Simulation summary

Task: estimate the r²SCAN ΔSCF on r²SCAN+rVV10 geometries result for an N atom (bonded to 2 C and Si, and to Ti of the surface) of intact adsorbed SiMe3(NMe2) on bare TiSi₂ (001) substrate (C54 phase) (coverage 0.64 × 10¹⁴ cm⁻²) (remark: its lab check passed, but had no case like this; the thin slab distorts; the surface is metastable, as it has a lower form; a bond of the surface opens).
Answer: BE(N 1s) relative to the Fermi edge with single-line experimental calibration 399.90 eV

Q: What does HSE06 ΔSCF on r²SCAN+rVV10 geometries give for an N atom (in C8H24N4Ta; bonded to 2 C and Ta; one of 3 alike) of reacted Ta(NMe2)5 (split into C6H18N3Ta (on Si) and 2 × C2H6N (on Si)) on bare Si(100) p(2×2) surface with tilted dimers (coverage 0.85 × 10¹⁴ cm⁻²) (remark: its lab check passed, but had no case like this; other products may be lower)?
A: The N 1s core-level binding energy (CLBE, from the surface's pre-adsorption vacuum level, aligned to one measured peak) is 404.38 eV.

Task: estimate the RPBE ΔSCF on r²SCAN+rVV10 geometries result for an N atom (in C6H18HfN3; bonded to 2 C and Hf; one of 2 alike) of the adsorbed product of the step Hf(NMe2)4 → Hf(NMe2)3* + NMe2* on bare Al(111) (coverage 0.91 per nm²) (remark: its lab check passed, but had no case like this; the product may have lower forms; the hole is probably overscreened in this small cell).
Answer: BE(N 1s) relative to the Fermi edge with single-line experimental calibration 398.26 eV

Task: estimate the PBEsol ΔSCF on r²SCAN+rVV10 geometries result for an N atom (in C4H12NSi; bonded to 2 C and Si, and to Al of the surface) of reacted SiMe3(NMe2) (split into C4H12NSi (on Al and N) and CH3 (on Al)) on clean AlN(101̄0) slab (coverage 1.08 × 10¹⁴ cm⁻²) (remark: its lab check passed, but had no case like this; other products may be lower).
Answer: N 1s core-level binding energy (CLBE, from the surface's pre-adsorption vacuum level, aligned to one measured peak) 404.88 eV and ΔBE(N 1s) vs. the substrate peak 3.53 eV

Task: estimate the RPBE ΔSCF on r²SCAN+rVV10 geometries result for an N atom (bonded to 2 N, and to Si of the surface) of intact adsorbed benzotriazole on clean NiSi(010) slab (Miller indices referred to the Pnma cell with b shortest) (coverage 0.89 × 10¹⁴ cm⁻²) (remark: its lab check passed, but had no case like this; the thin slab distorts; the surface is metastable, as it has a lower form).
Answer: BE(N 1s) relative to the Fermi edge with single-line experimental calibration 399.45 eV

Task: estimate the PBEsol ΔSCF on r²SCAN+rVV10 geometries result for an N atom (bonded to 2 C and Ta; one of 2 alike) of intact adsorbed Ta(NMe2)5 on amorphous InGaZnO₄ surface with OH at an areal density of 6.9 nm⁻² (coverage 0.86 × 10¹⁴ cm⁻²) (remark: its lab check passed, but had no case like this; one small patch, and a learned potential made the glass; the surface is metastable, as it has a lower form; at best metastable, as a reacted form is lower).
Answer: N 1s core-level binding energy (CLBE, from the surface's pre-adsorption vacuum level, aligned to one measured peak) 402.20 eV

Q: What does PBEsol ΔSCF on r²SCAN geometries give for the mean line of the regular N atoms inside the electrode in a stack of amorphous SiO2 between TaN(001) electrodes with 4.0 more O per nm² (remark: one small model of the interface)?
A: The N 1s XPS peak position in binding energy (EF = 0, calibrated to one measured peak) is 398.32 eV.

Q: What does PBEsol ΔSCF on r²SCAN+rVV10 geometries give for an N atom (bonded to H and 2 C, and to Mo of the surface) of intact adsorbed pyrrole on clean Mo(110) surface (coverage 0.89 × 10¹⁴ cm⁻²) (remark: its lab check passed, but had no case like this)?
A: The BE(N 1s) relative to the Fermi edge with single-line experimental calibration is 399.93 eV.